Calculated properties

TlNiS (space group P2_1/c, monoclinic); r2SCAN meta-GGA; calculated density: 7.61 g cm⁻³; formation energy with respect to competing phases: 38 meV/atom; E_coh per atom: 3.57 eV atom⁻¹; density of states at the Fermi energy: 0.02 per eV per atom
Pt5Ge2(1 0 3) surface (space group P4/mmm, tetragonal); r2SCAN meta-GGA (remark: perhaps lowered by a distortion); surface energy: 1.38 J/m²
YAlSe3(1 0 0) surface (space group P2_1/c, monoclinic); r2SCAN+rVV10; VBM depth below vacuum: 6.73 eV
perovskite CaZrS3 (space group Pnma); r2SCAN meta-GGA; calculated density: 3.39 g cm⁻³; formation energy with respect to competing phases: 29 meV/atom; E_coh per atom: 5.36 eV atom⁻¹
Al31HfO48 (space group R3, rhombohedral); r2SCAN meta-GGA; bulk modulus B_0: 252 GPa
Cu2ZnSiTeS3 (space group P1, triclinic); TASK; theoretical TASK band gap indirectness (E_dir − E_g): 0.00 eV
Gd3Si2O8Br (space group Pnma, orthorhombic); r2SCAN meta-GGA; calculated density: 6.17 g cm⁻³; formation energy with respect to competing phases: -2 meV/atom; E_coh per atom: 6.64 eV atom⁻¹
K2CoO4 (space group Pnma, orthorhombic); r2SCAN meta-GGA; maximum local moment m_max: 1.54 μB; J_s: 0.00 T; E(lowest non-FM order) − E(FM): -16.9 meV per magnetic atom
zircon (ZrSiO4); r2SCAN meta-GGA; bulk modulus B_0: 226 GPa [experiment: bulk modulus 227.98 GPa (zircon, single crystal, 298 K, adiabatic, Hill average from single-crystal elastic constants, ultrasonic pulse)]
Ni15BeSi24 (space group P3m1); r2SCAN meta-GGA; bulk modulus B_0: 166 GPa
TiVN2 (space group P4/mmm, tetragonal); r2SCAN meta-GGA; theoretical band gap: 0.00 eV
Ca2Pd2Bi (space group Immm, orthorhombic); r2SCAN meta-GGA; volume per atom: 23.5 Å³ per atom